DFT results

K3PS4 (Pnma) / DFT (r2SCAN) / E_form: -1.19 eV per atom
SrGdBi (P4/nmm) / r2SCAN+rVV10 / E_form: -0.91 eV per atom
Co5O8 (F-43m, #216) / DFT (r2SCAN) / E_form: -1.22 eV per atom
ordered Hf0.2Zr0.8C (I4/mmm, #139) / DFT (r2SCAN) / E_form: -1.02 eV per atom
MoAs14O24 (P1, #1) / hybrid DFT (HSE06) / E_form: -1.21 eV per atom
AgBTe2 (I-42d, #122) / DFT (r2SCAN) / E_form: 0.14 eV per atom
gadolinium sesquichloride (C2/m, #12) / DFT (r2SCAN) / E_form: -2.13 eV per atom
Rb6Si10O23 (Amm2, #38) / DFT (r2SCAN) / E_form: -2.83 eV per atom
thorium nitride chloride (P4/nmm, #129) / r2SCAN+rVV10 / E_form: -2.51 eV per atom
Rb2Sb3Te6 (C2/m) / r2SCAN+rVV10 / E_form: -0.44 eV per atom
Sc4GaTe3 (P2/c, #13) / r2SCAN+rVV10 / E_form: -1.19 eV per atom
Na2ZrTe3 (C2/m, #12) / DFT (r2SCAN) / E_form: -1.14 eV per atom
CdI2-type germanium diiodide (P-3m1, #164) / optB86b-vdW / E_form: -0.34 eV per atom; vs experiment: formation enthalpy = -92 kJ/mol, or -0.318 eV/atom (298 K)
X2-Sc2SiO5 (C2/c) / r2SCAN0 / E_form: -3.65 eV per atom
Zr6FeTe2 (P-62m, #189) / DFT (r2SCAN) / E_form: -0.55 eV per atom
bismuth metasilicate (Cmc21, #36) / DFT (r2SCAN) / E_form: -1.98 eV per atom